DFT results

Formula	Symmetry	Theory	Result
Lu(SeO3)F	P2_1/m	HSE06, of the electrons alone, at long wavelengths	linear birefringence 0.209; index of refraction 1.652
ZnBe4Se5	Imm2	DFT-r2SCAN	density 4.52 g/cm3; energy above the convex hull of competing phases 15 meV per atom; cohesive energy 3.84 eV per atom
Nb2S3Cl4	P1	DFT-HSE06	theoretical energy gap 2.5 eV
Rb6Na2Sb2S9	P-3m1	DFT-HSE06	theoretical energy gap 2.0 eV